Crystal	Space group	Case	Theory	Vacuum work function [eV]
CoAl3 (11-20)	R-3m	5.6 Å film	PBEsol	4.3